1. NaGaO2 (space group I-42d): DFT-r2SCAN crystal density 4.04 g/cm³, cohesive energy 4.45 eV per atom [measured: NaGaO2 (β-NaFeO2 type, Pna21): density = 3.91 g/cm³]
2. WRu2B (space group Cmcm, #63): DFT-r2SCAN crystal density 13.64 g/cm³, decomposition energy (negative if stable) 8 meV atom⁻¹, cohesive energy 6.89 eV per atom, density of states at the Fermi energy 0.79 per eV per atom